First-principles data

BaCu2TiO3Se [P1]; DFT-r2SCAN; E_form -1.93 eV per atom